an isolated pair of neutral Sb and W atoms, lowest electronic state found, spin-unrestricted | scalar-relativistic Hartree-Fock (remark: unlike r2SCAN's) | net number of unpaired spins (0.4 Å apart) 3 | net number of unpaired spins (1.4 Å apart) 5 | net number of unpaired spins (1.5 Å apart) 5 | net number of unpaired spins (1.6 Å apart) 5
an isolated pair of neutral Al and Co atoms, lowest electronic state found, spin-unrestricted | scalar-relativistic r²SCAN | net number of unpaired spins (0.15 Å apart) 2 | net number of unpaired spins (0.2 Å apart) 2 | net number of unpaired spins (0.25 Å apart) 2 | net number of unpaired spins (0.3 Å apart) 0.00 | net number of unpaired spins (0.35 Å apart) 0.00 | net number of unpaired spins (0.4 Å apart) 0.00